DFT results

zinc and hafnium co-doped AlN, hexagonal BN-like polymorph with planarity enforced, 16.7% and 16.7% of cation sites respectively, Al32Zn8Hf8N48 SQS supercell, one configuration, coherent with wurtzite (0001) at 0% biaxial strain
functional: HSE06 on r2SCAN+rVV10 geometries
remark: not checked against measurements
valence band maximum relative to that of the wurtzite film, aligned at the anions: 0.60 eV
E_CBM − E_CBM(wurtzite film), aligned at the anions: -0.43 eV

adsorbate-free CoO(100), ligand transfer O* + SF4 → O-SF3* + F*, which hands F to a top Co atom (originally bonded to 5 O), 1.42 nm² supercell
functional: RPBE//r2SCAN+rVV10
remark: not checked against measurements; a higher saddle may lie on the way; includes a rearrangement of the surface
energy barrier for the back reaction: 0.52 eV

zinc and zirconium co-doped AlN, hexagonal BN-like polymorph with planarity enforced, 8.33% and 8.33% of cation sites respectively, Al40Zn4Zr4N48 SQS supercell, one configuration, coherent with wurtzite (0001) at +2% biaxial strain
functional: r2SCAN
remark: not checked against measurements
lattice parameter a: 3.232 Å
cell length c: 4.445 Å

dinickel silicide [Pnma, orthorhombic], Li(Ni) defect, lowest-energy inequivalent site, rich limits bounded by the elemental phases or spontaneous vacancy formation, competing compounds not considered
functional: r2SCAN
remark: not checked against measurements
solution energy of Li under Ni-rich conditions, relative to bulk Li: 0.36 eV
solution energy of Li under Si-rich conditions, relative to bulk Li: -0.43 eV

germanium, O(i)-V(Ge), spin magnetic moments of 0 and 1 μB in charge states 0 and -1, respectively
functional: HISS
remark: this method missed its lab check
(0/1-) charge transition level above the VBM: 0.44 eV
(0/1-) charge transition level below the CBM: 0.63 eV

Mn-doped rocksalt ZnO with 25% of the cation sites substituted, 0 GPa, Zn36Mn12O48 quasirandom supercell, single configuration
functional: r2SCAN
remark: not checked against measurements
lattice parameter a: 4.311 Å

rutile titanium dioxide, In(Ti) defect
functional: HSE06
off-center displacement of In (charge state +1): 0.12 Å

cyclo[C(CHO)CHCHCHCH] adsorbed on Ir(100)
functional: rev-vdW-DF2
net charge of the adsorbed species by Bader analysis: -0.47 e
work function change upon adsorption at one adsorbate per 1.19 nm²: -0.86 eV
highest harmonic vibrational frequency of the adsorbate: 3122 cm-1